Simulation summary

According to r2SCAN, KNa2PO4 in I-42m has a static permittivity of 6.2.